First-principles data

gas-phase silylation reaction Sc(N(CH3)2)3 + Si2H6 → Sc(N(CH3)2)2(SiH3) + SiH3N(CH3)2
functional: ωB97X-D3(BJ)
entropy change at 298 K and 1 bar from the separated reactants to the singlet activated complex of step 2 of 2: -189.8 J/(mol K)
zero-point vibrational energy (ZPVE) of the transition state relative to the separated reactants for singlet step 2 of 2: 8.6 kJ mol⁻¹